Simulation summary

Q: What does r2SCAN meta-GGA give for V$_{As}^{0}$ (site 2 of 2) in orthorhombic Sn$_{4}$As$_{3}$S (space group No. 65) (32-atom supercell, elemental reference states)?
A: The defect formation enthalpy ΔH$_{f}$ is 0.70 eV.

Q: What does MS0 give for Cu$_{Hf}^{0}$ in hexagonal Hf$_{3}$RhCoCuAl$_{3}$ (space group No. 174) (27-atom supercell, elemental reference states) (remark: doubtful: it includes the strain energy of another functional's geometry)?
A: The defect formation enthalpy ΔH$_{f}$ is 2.15 eV.

Task: estimate the HSE06 hybrid DFT result for Zn$_{In}^{0}$ in tetragonal Ti$_{9}$ZnIn$_{2}$ (space group No. 123) (24-atom supercell, elemental reference states) (remark: doubtful: it includes the strain energy of another functional's geometry).
Answer: defect formation enthalpy ΔH$_{f}$ 0.30 eV

Q: What does BEEF-vdW give for a neutral C vacancy (next to 5 Hf and 1 Zr) in Hf3ZrC4 (space group P4/mmm) (32-atom cell, from the pure elements) (remark: doubtful: it includes the strain energy of another functional's geometry)?
A: The defect formation enthalpy ΔH$_{f}$ is 1.50 eV.

Task: estimate the DFT (PBEsol) result for a neutral Fe-on-Be antisite (12-fold site) in Be12Fe (space group I4/mmm) (52-atom cell, Be-rich).
Answer: defect formation enthalpy ΔH$_{f}$ 0.91 eV

Q: What does optB88-vdW give for Nb$_{Zr}^{0}$ (site 3 of 3) in monoclinic Zr$_{6}$NbMoC$_{8}$ (space group No. 12) (48-atom supercell, elemental reference states) (remark: doubtful: it includes the strain energy of another functional's geometry)?
A: The defect formation enthalpy ΔH$_{f}$ is 0.78 eV.

Q: What does AM05 give for Li$_{i}^{0}$ in orthorhombic NaLiY$_{2}$F$_{8}$ (space group No. 63) (24-atom supercell, elemental reference states) (remark: doubtful: it includes the strain energy of another functional's geometry)?
A: The defect formation enthalpy ΔH$_{f}$ is 1.51 eV.

Q: What does OFR2 give for a neutral In-on-Te antisite (next to 1 Ga and 5 In) in In5Ga3Te8 (space group I4/mmm) (32-atom cell, from the pure elements) (remark: doubtful: it includes the strain energy of another functional's geometry)?
A: The defect formation enthalpy ΔH$_{f}$ is 0.94 eV.

Q: What does DFT (PBEsol) give for V$_{Cu}^{0}$ (site 2 of 7) in triclinic Pd$_{2}$Cu$_{13}$ (space group No. 2) (Cu-rich environment, 30 atoms per supercell)?
A: The defect formation enthalpy ΔH$_{f}$ is 1.25 eV.

Task: estimate the r2SCAN+SOC result for Y$_{Po}^{0}$ in cubic YPo (space group No. 225) (Y-rich environment, 32 atoms per supercell) (remark: doubtful: it includes the strain energy of another functional's geometry).
Answer: defect formation enthalpy ΔH$_{f}$ 2.39 eV

Task: estimate the r2SCAN meta-GGA result for H$_{i}^{0}$ in triclinic AuCu$_{5}$Sn$_{4}$ (space group No. 1) (30-atom supercell, elemental reference states).
Answer: defect formation enthalpy ΔH$_{f}$ 0.60 eV

Q: What does r2SCAN meta-GGA give for V$_{Ga}^{0}$ (site 3 of 4) in orthorhombic InGa$_{7}$P$_{8}$ (space group No. 38) (32-atom supercell, elemental reference states)?
A: The defect formation enthalpy ΔH$_{f}$ is 4.67 eV.

Task: estimate the rVV10 result for neutral vanadium on the tungsten site (site 1 of 2) in W2VReS8 (space group Pmm2) (24-atom cell, from the pure elements).
Answer: defect formation enthalpy ΔH$_{f}$ -0.21 eV

Q: What does PET-OMat-S (machine-learned potential) give for U$_{W}^{0}$ in tetragonal U$_{2}$W (space group No. 139) (W-rich environment, 27 atoms per supercell)?
A: The defect formation enthalpy ΔH$_{f}$ is -0.04 eV.

Q: What does r2SCAN+D3(BJ)-ATM give for Cu$_{Pd}^{0}$ (site 2 of 4) in tetragonal Pd$_{9}$CuIn$_{2}$ (space group No. 123) (24-atom supercell, elemental reference states)?
A: The defect formation enthalpy ΔH$_{f}$ is 0.31 eV.

Task: estimate the optB88-vdW result for V$_{Mo}^{0}$ in hexagonal ZnMoN$_{2}$ (space group No. 186) (32-atom supercell, elemental reference states) (remark: doubtful: it includes the strain energy of another functional's geometry).
Answer: defect formation enthalpy ΔH$_{f}$ 6.75 eV